1. Li2BeSn [F-43m]: GGA-PBEsol (remark: without LO-TO splitting) highest zone-center phonon frequency 397 cm-1
2. CoAuPd<sub>4</sub>Sn<sub>6</sub> [P-3m1]: MACE-MPA-0 (machine-learned potential) (remark: without LO-TO splitting) highest zone-center phonon frequency 193 cm-1
3. Sn<sub>3</sub>Te<sub>4</sub> [P2<sub>1</sub>/c]: rVV10 (remark: without LO-TO splitting) highest zone-center phonon frequency 145 cm-1
4. La<sub>2</sub>Pd<sub>2</sub>Au<sub>3</sub> [C2/m]: PET-OMAD-S (machine-learned potential) (remark: without LO-TO splitting) highest zone-center phonon frequency 172 cm-1